First-principles data

Compound & Space group & System & Functional & Mean NN distance [angstrom] & Distance between the top and bottom atomic planes of the slab [angstrom] & min. internuclear distance [angstrom] \\
\hline
KSbS2 & C2/c, #15 & (001) slab, slab thickness = 8.8 Å & r²SCAN & 2.611 & 6.450 & 2.352 \\